Computed values

Crystal	Space group	System	Functional	Remark	Result
gaseous SiCl3(dmae)	-	name: trichloro(2-dimethylaminoethoxy)silane	ωB97M-V//ωB97X-D3(BJ)	-	contribution of chlorine 3p atomic orbitals to the molecular orbital holding the excess electron in the relaxed anion 36 %; contribution of silicon 3s atomic orbitals to the molecular orbital holding the excess electron in the relaxed anion 30 %; contribution of silicon 3p atomic orbitals to the molecular orbital holding the excess electron in the relaxed anion 21 %; portion of the geometry-optimised anion's extra-electron orbital falling outside the shells occupied in the free atoms 5 %; root-mean-square orbital radius r_rms of the excess electron (relaxed anion) 2.2 Å
monoclinic ZrO2	P21/c	interstitial N	DD-RSH-CAM	-	shortest N–O separation, defect charge +3 1.22 Å; shortest N–O separation, defect charge +2 1.32 Å; shortest N–O separation, defect charge +1 1.40 Å; shortest N–O separation, defect charge 0 1.35 Å; shortest N–O separation, defect charge -1 1.43 Å
amorphous HfO2 surface with an OH density of 6.7 nm⁻²	-	etch step HF(g) → F (on 1 Hf) + H (on 1 O) (HF splitting its H-F bond, starting over Hf and O), cell area 1.19 nm²	RPBE//r2SCAN+rVV10	not checked against measurements; one patch of a glass that a learned potential made	energy barrier from the adsorbed state 0.46 eV; apparent activation barrier relative to the separated reactants -0.09 eV; Ea,rev 0.23 eV
bare W(110) surface	-	reaction HexSH → C6H13S* + H* (by C-H scission; HexSH = hexanethiol), lateral cell area 1.13 nm², under 10 Pa of gas	transition-state theory on r2SCAN+rVV10	this method missed its lab check on sticking probabilities; with estimated vibrations	log10 of the attempt frequency for reaction from the adsorbed state in s⁻¹ at 250 °C 12.9; log10 k_fwd (k_fwd in s⁻¹, adsorbed reactant) at 250 °C 7.2
Bi_6/h-BN monolayer	-	before reaction with the surface	PBEsol	the same calculation in r2SCAN+rVV10 missed its lab check; the flat form may be barely stable, or a saddle	energy of the heaped or upright form less the flat-lying form -2.48 eV
alpha-Al2O3	R-3c	aluminum-site tin, charge 0, spin 1/2, about C3 symmetry, nucleus: O with 4 Al at 1.82 to 2.00 Å, 4.21 Å from the atom with the most spin, mean of 3 alike	HSE06	this charge is never the stable one	¹⁷O isotropic hyperfine coupling constant -7.25 MHz; ¹⁷O anisotropic HFCC A_aniso (A∥ = A_iso + 2A_aniso) -0.91 MHz; Voronoi spin population of the atom 0.006 electrons; s-projected spin magnetization within the atom's PAW sphere 0.001 electrons; local p-channel spin population (PAW-sphere projection) 0.004 electrons
Si	-	interstitial manganese atom, total spin moment of 5 μB in the +2 charge state and 4 μB in the +1 charge state	HISS	the carrier changes its orbital on the way; such barriers missed their lab check, and real ones can be far lower	Marcus barrier height for electron trapping at the defect with charge +2 1.47 eV; height of the crossing point above the initial-state minimum in the configuration coordinate diagram, hole capture at q = +1 0.66 eV; hole capture barrier from Marcus theory (initial charge state +1) 0.78 eV
ZrCp(NMe2)3 adsorbed on β-Si3N4(0001) with 6.0 F and 6.0 NH per nm²	-	molecular adsorption, coverage 0.67 nm⁻²	r2SCAN+rVV10	not checked against measurements	adsorption energy E_ads (negative = exothermic) -0.73 eV
a-InGaZnO (In:Ga:Zn = 4:2:3)	-	H atom (neighbours In at 1.89 Å (which has 5 O), In at 1.93 Å (4 O); nearest O at 2.46 and 2.58 Å) at an O vacancy holding two H (charge 0; as two H on metals; the missing O was bonded to 3 In; nearest metals In at 1.9 Å, In at 2.2 Å, In at 2.3 Å, Zn at 2.9 Å and Zn at 3.2 Å)	HSE06 on r2SCAN geometries	such values missed their lab check, which had only other elements; a learned potential made the glass	²H QCC (C_Q) 0.070 MHz; ηQ 0.04
gaseous Ru(PhEt)(C4H6)	-	name: (butadiene)(ethylbenzene)ruthenium	PBE0-D3(BJ)//ωB97X-D3(BJ)	not checked against measurements; the ion is at best metastable	electron affinity (adiabatic) -0.54 eV; vertical electron detachment energy of the anion 0.29 eV
heavily phosphorus-doped SiGe (F-43m, 1.5×10²¹ dopant atoms/cm³ on 6.25% of the silicon sites)	-	ordered alloy, periodically repeated neutral dopants, lattice constants fixed at the undoped r2SCAN values, no SOC	TASK on r2SCAN geometries	the same calculation in HSE06 missed its lab check	computed doping-induced band gap change between the host-like band edges -0.018 eV
surface reaction AlH3I(ads) + TiI3(ads) → TiHI3(ads) + AlH2I(ads) on Al-terminated Al3Ti(110)	-	-	r2SCAN+rVV10//rev-vdW-DF2	the same calculation in rev-vdW-DF2 missed its lab check; may include the slab's own magnetism	activation barrier from reactants adsorbed at infinite separation 0.27 eV